| compound | system | theory | remark | shift of the vacuum level by the adsorbate (relative to the adsorbate-free surface) [eV] |
|---|---|---|---|---|
| α-cristobalite SiO2 (101) with silanol number α_OH = 4.9 nm⁻² (single silanols) | intact adsorbed AlMe3, areal coverage of 0.61 per square nanometer | r²SCAN on r²SCAN+rVV10 geometries | - | 0.23 |
| clean MgO(100) surface | intact adsorbed trisilylamine, areal coverage of 0.71 per square nanometer | r²SCAN on r²SCAN+rVV10 geometries | at best metastable, as a reacted form is lower | 0.48 |
| hydroxylated monoclinic HfO2(-111), with 2.3 terminal OH and 2.3 bridging OH per nm² | intact adsorbed W(CO)6, coverage 0.76 per nm² | r²SCAN on r²SCAN+rVV10 geometries | a bond of the surface opens | 0.36 |
| OH-covered 4H-SiC (0001) face (one OH per topmost silicon atom) | adsorbed product of the step O-H* + MoO2Cl2 → O-MoO2Cl* + HCl, areal coverage of 1.02 per square nanometer | r²SCAN on r²SCAN+rVV10 geometries | an idealized termination; the product may have lower forms | 1.11 |
| β-Si3N4(0001) with 6.0 NH2 and 6.0 NH per nm² | intact adsorbed MgCp2, coverage 0.67 per nm² | r²SCAN on r²SCAN+rVV10 geometries | partly dissociated, with a bond stretched by over 18% | 0.95 |
| bare Si(100) slab with p(2×2) dimer buckling | intact adsorbed N2H4, areal coverage of 0.85 per square nanometer | r²SCAN on r²SCAN+rVV10 geometries | at best metastable, as a reacted form is lower | -0.51 |
| bare (0001) surface of α-Al2O3 | intact adsorbed SiH2(NHtBu)2, areal coverage of 0.73 per square nanometer | r²SCAN on r²SCAN+rVV10 geometries | partly dissociated, with a bond stretched by over 18%; a bond of the surface opens | -0.49 |
| amorphous InGaZnO4 surface at a coverage of 6.9 OH per nm² | intact adsorbed SiMe3(NHSiMe3), areal coverage of 0.86 per square nanometer | r²SCAN on r²SCAN+rVV10 geometries | one small patch, and a learned potential made the glass; the surface is metastable, as it has a lower form | -0.33 |